Calculated properties

Crystal; Case; Theory; Shortest Hf–O bond length (central atom to ligand) [Å]; Longest Hf(center)–O(ligand) distance [Å]; Distance between Hf and P [Å]; Smallest ∠(O–Hf–O) [°]; Widest O–Hf–O angle [°]; Smallest angle between Hf–O and Hf–P bonds at the same Hf atom [°]
gaseous Hf(OMe)4(PH3); name: tetramethoxo(phosphine)hafnium; ωB97X-D3(BJ); 1.935; 1.981; 2.913; 100; 116; 70